Simulation summary

With HSE, we obtain for Zr₃Au₂Zn₄ in C2/m a calculated band gap of 0.00 eV.